Compound; Symmetry; Functional; Remark; Result
MnFe₂Si₃; Cmmm; r2SCAN; the magnetic order is undecided; "largest site-resolved magnetic moment 0.60 μ_B; magnetisation μ0M 0.09 T; spin polarization ratio at the Fermi energy (absolute value) 58 %; lowest energy among non-FM spin configurations, referenced to FM 2 meV per magnetic atom"
Sr₁₆Sn₇PoO₃₂; P2/m; G0W0 with spin-orbit coupling; -; theoretical energy gap 3.82 eV